Simulation summary

formula & symmetry & case & method & result \\
\hline
tetragonal Ge$_2$CO$_2$ & No. 119 & isolated sheet, 1 monolayer & LAK & CBM effective mass 0.34 m_0 \\
AgCu$_3$O$_2$ & - & (0001)-oriented film, thickness t ≈ 12 Å (ordered-cell indices), Se substitution at the outermost O sites & HSEsol & calculated lowest direct bandgap 2.184 eV \\
cubic SrF$_2$ & No. 225 & (111) facet, 10.2 Å thick film & WC & CBM depth below vacuum 0.43 eV \\
rhombohedral ordered Ge$_{0.5}$Si$_{2.5}$N$_4$ & No. 166 & C substituting for N (CN) (next to 4 Si), 1-in-16 replacement & MACE-MPA-0 (machine-learned potential) & ΔE$_{sub}$ 2.68 eV \\